Calculated properties

Task: estimate the r2SCAN result for C15 SrAl2.
Answer: lowest zone-centre optic mode frequency (negative when imaginary) 133.7 cm⁻¹

Q: What does GLLB-SC give for monoclinic GeSn2N4 (Pm, No. 6)?
A: The conduction-band effective mass is 0.17 m_0.

Q: What does r2SCAN give for monoclinic SnSi3Ge4 (Cm, No. 8) (-0.75% biaxial strain in the (100) plane)?
A: The lattice parameter a is 14.97 Å, the b lattice parameter is 3.970 Å, the c lattice constant is 6.899 Å, the theoretical density is 4.500 g/cm³, the average nearest-neighbor distance is 2.421 Å and the minimum first-shell distance around Ge is 2.403 Å.

Task: estimate the LDA result for orthorhombic BaSrHf2O6 (Amm2, No. 38) (+2% biaxial strain in the (001) plane) (remark: doubtful).
Answer: harmonic average of the effective mass of holes over crystal directions 1.219 m_0 and strain energy 11.42 meV atom⁻¹

Q: What does PBEsol give for trigonal Zn4S3O (P3m1, No. 156) (-1% biaxial strain in the (0001) plane)?
A: The computed Eg^dir is 0.635 eV.

Task: estimate the HSE06 result for tetragonal CdZn2S2Se (I-4m2, No. 119) (+1% uniaxial strain along [100]).
Answer: computed band-gap energy 2.5 eV

Q: What does HSE06 give for a nanosheet of SnSe2 (stannic selenide) (+6% biaxial strain in its plane)?
A: The computed band-gap energy is 1.7 eV.

Task: estimate the LAK result for monoclinic RbMg4YAs4 (P2/m, No. 10).
Answer: computed band-gap energy 1.3 eV

Q: What does MACE-MPA-0 (machine-learned potential) give for trigonal InB5As2Sb4 (P3m1, No. 156)?
A: The formation energy from the elements is 0.3 eV per atom.

Task: estimate the PET-OMAD-S (machine-learned potential) result for hexagonal SiC (carborundum) (P-6m2, No. 187).
Answer: relative total energy (R3m phase taken as zero) 1298 meV atom⁻¹

Q: What does PET-OMat-S (machine-learned potential) give for orthorhombic Cr3GeO8 (Pmmm, No. 47) (remark: without LO-TO splitting)?
A: The maximum zone-center phonon frequency (no LO-TO splitting) is 744 cm⁻¹.

Task: estimate the r2SCAN result for monoclinic Ga2Al2PAs3 (Cm, No. 8) (-1% uniaxial strain along [100]).
Answer: harmonic average of the effective mass of holes over crystal directions 0.244 m_0, strain energy 0.963 meV atom⁻¹ and uniaxial stress σ (positive in tension) -1.393 GPa

Task: estimate the SevenNet-l3i5 (machine-learned potential) result for GeSi9 (Cm) (at 1.5 GPa).
Answer: atomic volume 20 Å³ per atom

Task: estimate the PBEsol result for monoclinic SnMgGe2N4 (Cm, No. 8) (-2.4% biaxial strain in the (001) plane) (remark: doubtful: the k-points may have missed a band edge, or a crossing of bands).
Answer: conduction-band effective mass 0.55 m_0

Task: estimate the PBE result for tetragonal Mg4ZnO5 (I4/mmm, No. 139).
Answer: conduction-band effective mass 0.34 m_0

Task: estimate the PBEsol result for rhombohedral TiVO3 (R3c, No. 161) (on the lattice of CrVO3).
Answer: average nearest-neighbor distance 1.934 Å and average nearest-neighbor distance at the 6-coordinate Ti site 1.986 Å